DFT results

optB88-vdW//rev-vdW-DF2 gives cyclo[C(CH<sub>2</sub>CH<sub>3</sub>)CCHCHCH]* → cyclo[C(CHCH<sub>3</sub>)CCHCHCH]* + H* on Ru(10-15) (remark: the same calculation in rev-vdW-DF2 missed its lab check) an activation barrier from the adsorbed reactant of 0.51 eV.
optB88-vdW//rev-vdW-DF2 predicts that the dissociation of adsorbed NHNH into adsorbed NHN and H on Mo(110) (remark: the same calculation in rev-vdW-DF2 missed its lab check) has an activation barrier from the adsorbed reactant of 1.21 eV and an energy of the transition state relative to the gas-phase reactant of -2.45 eV.